According to PBE0-D3(BJ)//ωB97X-D3(BJ), the gas-phase dissociative ionization e⁻ + ZnEt2(NHMe2) → ZnEt(NHMe2)⁺ + C2H5 + 2 e⁻ (remark: not checked against measurements) has a thermodynamic threshold energy at 0 K of 7.48 eV.

According to r2SCAN on r2SCAN+rVV10 geometries, a surface O atom (bonded to 4 Zn; 1.7 Å below the surface's top heavy atom; one of 6 alike) of fluorinated wurtzite ZnO(0001), with 5.6 bridging F per nm² (remark: the slab has an unscreened polarization field) has an O Bader charge (ground state) of -1.25 e and a final-state Bader charge of O, including the core-hole charge of -0.80 e.

At the B2GP-PLYP-D3(BJ)//ωB97X-D3(BJ) level, gaseous Co(CO) (name: carbonylcobalt) (remark: this method's mean absolute error is over its lab check's limit) shows an adiabatic ionization energy of 6.65 eV.

According to r2SCAN+rVV10, single Sb atom on freestanding 1H-phase MoSe₂ monolayer with both Se atoms removed from each of two neighbouring columns (where the adatom comes to rest) has a net Bader charge of Sb of 0.02 e, a Hirshfeld magnetic moment of Sb of 0.02 Bohr magnetons, a total spin magnetic moment of 1 Bohr magnetons and a shortest Sb–Mo interatomic distance of 2.71 Å.